We ran r²SCAN on PdRuO₄ (space group P2₁/c) and found that its effective mass of holes at an angle of 12° to [101] is 2.1 m₀, its b-axis hole mass mh,b is 3.7 m₀ and its effective mass of holes at an angle of 12° to [101̄] is 5.7 m₀.
When RaSrGa₄O₈ (space group Imm2) is calculated with HSE06, the calculated minimum direct band gap is 4.83 eV, the calculated band gap including spin-orbit coupling is 4.80 eV and the calculated minimum direct band gap with spin-orbit coupling is 4.80 eV.
When NpSbBr₆ (space group C2) is calculated with r2SCAN+rVV10, the energy above the ground-state hull is 55 meV/atom, the crystal binding energy relative to isolated atoms is 3.33 eV atom⁻¹, the ρ is 4.92 g cm⁻³ and the spin-orbit-corrected formation energy per atom is -1.216 eV atom⁻¹.
When Ag₂AuF (space group P4/mmm) is calculated with r²SCAN, the bulk modulus K is 115 GPa.
When TlNbTeO₆ (space group Ima2) is calculated with r²SCAN, the calculated band-gap energy is 3.15 eV.
We ran r²SCAN on YAg6Al6 (space group Immm) and found that its imaginary part of the interband dielectric function at 3 eV is 19 and its imaginary part of the interband dielectric function at 5 eV is 4.5.
When OsSe₂Cl₁₂ (space group Fdd2) is calculated with r2SCAN+rVV10, the calculated minimum direct band gap is 0.51 eV and the calculated band gap including spin-orbit coupling is 0.43 eV.
We ran r²SCAN on Cu3Au-type Ni₃Pt and found that its unscreened free-electron (Drude) plasma energy is 7.00 eV, its localized surface plasmon resonance quality factor −ε1/ε2 at 633 nm is 0.59, its opaque-surface solar absorptance α_sol is 27 %, its daylight transmission at 10 nm thickness is 18 % and its average interband dielectric loss factor ε″ over the 800–2500 nm band is 33.
When CuAg2Au6 (space group C2/m) is calculated with r²SCAN, the density of states at the Fermi level with spin-orbit coupling is 0.27 per eV per atom.
When delafossite CuCoO₂ (space group R3̄m) is calculated with r2SCAN+U, the dNN(Cu–O) is 1.84 Å and the dNN(Co–O) is 1.91 Å.
We ran r²SCAN on InNb4O5F (space group P4/mmm) and found that its imaginary part of the interband dielectric function at 0.5 eV is 5.1, its imaginary part of the interband dielectric function at 0.75 eV is 3.1, its imaginary part of the interband dielectric function at 1 eV is 2.7, its imaginary part of the interband dielectric function at 1.25 eV is 4.1, its imaginary part of the interband dielectric function at 1.5 eV is 7.8 and its imaginary part of the interband dielectric function at 2 eV is 14.
We ran r²SCAN on Ba₂Mg₁₆Al (space group R3m) and found that its average net Bader charge per Ba atom is 1.05 e and its average net Bader charge per Al atom is -2.18 e.
We ran r²SCAN on Mg5P8 (space group C2/m) and found that its VB1–VB2 splitting is 0.42 eV.
When CaAuScTe₃ (space group Cmcm) is calculated with r2SCAN+rVV10 shifted to the HSE06 gap, the refractive index at 589 nm for light polarized along a is 3.78, the nb(589 nm) is 4.16 and the nc(589 nm) is 4.93.
When Pd8InTe2 (space group C2/m) is calculated with r²SCAN, the ρλ product along the least favorable axis is 33.3 ×10⁻¹⁶ Ω m².
When Ca₃Cu₃Ga₈ (space group Immm) is calculated with r²SCAN, the Cu 3d orbital occupancy per atom is 9.7, the normalized first moment of the occupied Cu 3d projected density of states about EF is -3.30 eV, the Ga 4s orbital occupancy per atom is 1.2, the normalized first moment of the occupied Ga 4s projected density of states about EF is -6.62 eV, the Ga 4p orbital occupancy per atom is 2.5 and the normalized first moment of the occupied Ga 4p projected density of states about EF is -3.13 eV.
When BaScBi₂ (space group C2/m) is calculated with r2SCAN+rVV10, the spectral reflectance R(λ) at 450 nm is 38 %, the spectral reflectance R(λ) at 550 nm is 42 %, the spectral reflectance R(λ) at 633 nm is 42 % and the spectral reflectance R(λ) at 650 nm is 42 %.
We ran r²SCAN on Sc₂GaGe₂ (space group Immm) and found that its colour parameter L* is 78, its CIE 1976 a* coordinate is 2, its b* is 2 and its C* is 3.
When Co2Ni4Zn (space group C2/m) is calculated with r²SCAN, the dNN(Co–Co) is 2.40 Å, the dNN(Co–Ni) is 2.41 Å and the dNN(Ni–Zn) is 2.47 Å.
We ran r2SCAN+rVV10 on C2H6BaN4O5 (space group P21/c) and found that its conduction-band density-of-states effective mass is 18 m₀, its effective density of states for electrons at T = 300 K is 2e+21 cm^-3, its energy separation between the two lowest conduction bands is 0.00 eV, its effective mass of a hole (m*h) is 26 m₀, its in-plane hole effective mass m*h,∥ is 20 m₀ and its m*_DOS,h is 19 m₀.
When La2Al3Sn (space group Pmm2) is calculated with r²SCAN, the absorption cross section per particle volume (C_abs/V) for a small sphere immersed in water, 400 to 700 nm is 15 μm²/μm³ and the absorption cross section per particle volume (C_abs/V) for a small sphere immersed in water, 700 to 1350 nm is 3.8 μm²/μm³.
When RaFe₂AmO₅ (space group P4/nmm) is calculated with HSE06, the calculated minimum direct band gap is 2.32 eV.
We ran r²SCAN on Rb2Cd2Be3F12 (space group P213) and found that its mean atoms-in-molecules (AIM) basin volume for Rb is 26.9 Å3, its mean atoms-in-molecules (AIM) basin volume for Cd is 14.6 Å3, its mean atoms-in-molecules (AIM) basin volume for Be is 1.3 Å3 and its mean atoms-in-molecules (AIM) basin volume for F is 16.0 Å3.
When Pd₆GeAs₂ (space group P6̄2m) is calculated with r²SCAN, the spectral position of the reflectivity minimum is 720 nm and the dip reflectivity R_dip is 54 %.
When Sr₅(AsO₄)₃F apatite is calculated with r²SCAN, the modulus of rigidity (G) is 35.7 GPa, the elastic modulus (E) is 92.7 GPa, the Poisson ratio is 0.30, the ρ is 4.51 g cm⁻³, the K is 75.4 GPa and the universal anisotropic index is 0.11.
We ran r²SCAN on Mg4In5Bi2 (space group P-1) and found that its dNN(Mg–In) is 3.03 Å, its dNN(Mg–Bi) is 3.05 Å and its dNN(In–In) is 3.07 Å.
When Sr₂TaVO₆ (space group I4/m) is calculated with HSE06, the largest absolute integrated magnetization in any V atomic sphere is 1.49 μ_B.
When Ca₂La₂MgTi₃O₁₂ (space group P1) is calculated with r²SCAN, the C24 is -10.9 GPa, the C25 is -2.5 GPa, the C26 is -10.8 GPa, the C34 is -3.6 GPa, the C35 is -0.9 GPa and the C36 is -1.4 GPa.
When Pm₃AuO₆ (space group P1̄) is calculated with r²SCAN (remark: 4f levels left out), the calculated band-gap energy is 2.23 eV.
When CaLaMg2Ge2 (space group P-3m1) is calculated with r²SCAN, the average net Bader charge per Ca atom is 1.26 e, the average net Bader charge per La atom is 1.30 e, the average net Bader charge per Mg atom is 1.40 e and the average net Bader charge per Ge atom is -2.68 e.
When C₂₄H₂₂Br₆N₄O₂Pt (space group P1̄) is calculated with r2SCAN+rVV10 shifted to the HSE06 gap, the direct-transition absorption onset at α = 1 × 10⁴ cm⁻¹ is 3.13 eV, the calculated onset energy in excess of the band gap Eg is 0.18 eV, the direct-transition absorption onset at α = 10 × 10⁴ cm⁻¹ is 3.41 eV, the optical absorption coefficient for vertical transitions at a wavelength of 589 nm is 0.00 per μm and the ideal solar conversion efficiency of a 0.5 micron thick PV cell without phonon-assisted absorption is 3.2 %.
We ran r2SCAN+rVV10 on Cs₂CeI₄Br₂ (space group C2/m) and found that its mean atoms-in-molecules (AIM) basin volume for Cs is 40.5 Å3, its mean atoms-in-molecules (AIM) basin volume for Ce is 19.5 Å3, its mean atoms-in-molecules (AIM) basin volume for I is 51.0 Å3 and its mean atoms-in-molecules (AIM) basin volume for Br is 40.9 Å3.